Task: estimate the DFT-PBEsol result for C_N (site 6 of 6) in ordered Ga0.5Al0.5N (space group Pm) (1 in 12).
Answer: lattice constant a 5.073 Å, lattice constant b 2.926 Å, lattice constant c 7.240 Å, mean distance from the doped site to its 6 nearest neighbours 2.085 Å and change in volume per atom 1.194 %

Task: estimate the DFT-PBEsol result for Re2MoO9 (space group Cmmm).
Answer: lattice constant a 7.345 Å, lattice constant b 12.78 Å and lattice constant c 3.771 Å

Task: estimate the MACE-MPA-0 (machine-learned potential) result for LaYTa2O8 (space group P2).
Answer: volume 13.4 Å³ per atom

Task: estimate the MACE-MPA-0 (machine-learned potential) result for Ta3Zr2NbN3 (space group Cm).
Answer: formation energy -1.01 eV per atom

Q: What does DFT (LDA) give for Ba2Se3S (space group Pc)?
A: The volume is 29.9 Å³ per atom.

Q: What does PET-OMat-S (machine-learned potential) give for Pb_Sn in zinc hexafluorostannate (space group Pm) (1 in 4)?
A: The substitution energy is 2.64 eV.

Q: What does r2SCAN+rVV10 give for GeBi2Te4 (space group R3m) (remark: doubtful)?
A: The electron effective mass is 0.19 electron masses.

Q: What does WC give for the (001) B1 niobium carbide surface (11.1 Å film)?
A: The density of states within about 0.2 eV of the Fermi level is 0.358 states/eV per atom.

Task: estimate the SevenNet-l3i5 (machine-learned potential) result for the (11-20) SrAlGe surface (space group P-6m2) (12.9 Å film).
Answer: surface energy 0.63 J/m²

Task: estimate the DFT-PBEsol result for a thin (11-20)-oriented layer of tantalum diboride (about 9 Å thick, with Mo for the outermost Ta).
Answer: mean distance to the nearest neighbour 1.972 Å, height between the outermost atoms 7.756 Å and distance from a replaced site to the nearest atom of the rest of the film 2.294 Å

Q: What does PBE+D3(BJ) give for YMoSe3 (space group P3m1)?
A: The magnetic moment is 0.24 μB per atom.

Task: estimate the DFT-PBEsol result for Ni substituting for Cu in Al2MnCu (space group P4/mmm) (1 in 8).
Answer: substitution energy -0.90 eV

Task: estimate the PBE+D3(BJ) result for a sheet of 1T-TiSe2 (space group P-3m1) (3 layers).
Answer: work function 5.34 eV

Task: estimate the SevenNet-0 (machine-learned potential) result for F substituting for O (site 4 of 4) in Mg7ZnO8 (space group P2/m) (1 in 16).
Answer: substitution energy 1.49 eV

Q: What does DFT-PBE give for Al3PAs2 (space group I-4m2)?
A: The hole mass (harmonic mean over directions) is 0.267 m_e, the shear modulus (Hill average) is 42.16 GPa, the Young's modulus (Hill average) is 105.9 GPa, the elastic constant C11 is 136.8 GPa and the elastic constant C12 is 27.62 GPa.

Task: estimate the DFT-PBEsol result for In_Ti in titanium nitride (1 in 16).
Answer: density of states within about 0.4 eV of the Fermi level 0.372 states/eV per atom

Task: estimate the DFT-PBEsol result for PtAu (space group R-3m).
Answer: density of states within about 0.2 eV of the Fermi level 0.608 states/eV per atom and mean Fermi velocity 6.190 10⁵ m/s

Q: What does PBE+D3(BJ) give for a sheet of HfSSe (space group Cm) (1 layer)?
A: The electron affinity is 5.01 eV.

Q: What does DFT (r2SCAN) give for TiTaSi4 (space group C2/m)?
A: The shortest distance between two atoms is 2.359 Å.

Task: estimate the PBE+D3(BJ) result for ordered ZnSi0.25Ge0.75N2 (space group P1).
Answer: hole mass (harmonic mean over directions) 0.664 m_e

Task: estimate the DFT-PBE result for the (101) TiV4Si3 surface (space group I4/mcm) (4.2 Å film).
Answer: density of states within about 0.2 eV of the Fermi level 0.963 states/eV per atom

Q: What does PBE+D3(BJ) give for the (11-20) surface of CuPt-ordered In2AsSb (space group R3m) (8.9 Å film)?
A: The electron affinity is 3.76 eV.

Q: What does vdW-DF-cx give for ordered Sn0.25Si0.75 (space group I-42d)?
A: The density of states within about 0.4 eV of the Fermi level is 0.422 states/eV per atom.

Q: What does DFT (LDA) give for Sn_Bi in CdGeBi2 (space group P-4m2) (6.25% Sn)?
A: The density of states within about 0.4 eV of the Fermi level is 0.446 states/eV per atom.